Simulation summary

a-InGaZnO₄, In atom (bonded to 6 O; 3.65 Å from the defect) at an O vacancy (charge 0; the missing O was bonded to 2 Ga and 1 Zn; nearest metals Ga at 1.3 Å, Zn at 1.9 Å, Ga at 2.5 Å, Ga at 3.1 Å and Zn at 3.4 Å) / r²SCAN (remark: not checked against measurements; a learned potential made the glass; with the core hole its sign may differ) / initial-state In 1s core-level shift (CLS) from the mean In binding energy in the defect-free film -0.27 eV / In 1s binding energy shift in the initial-state approximation, relative to the same atom without the defect -0.09 eV
amorphous indium-gallium oxide (3:1 In:Ga), In atom (neighbours O at 2.12, 2.15, 2.15, 2.27 and 2.38 Å; H at 1.80 Å; nearest metal In at 3.30 Å; 1.8 Å from the defect) at interstitial H (charge -1; as H on metal; nearest metals In at 1.8 Å, In at 1.9 Å, Ga at 2.8 Å, Ga at 3.2 Å and In at 3.5 Å) / r²SCAN (remark: not checked against measurements; a learned potential made the glass; usually not the lowest form at this charge; without the cell's charged background, about 0.2 eV higher per unit of positive charge; with the core hole its sign may differ) / initial-state In 1s core-level shift (CLS) from the mean In binding energy in the defect-free film -0.06 eV / In 1s binding energy shift in the initial-state approximation, relative to the same atom without the defect -0.31 eV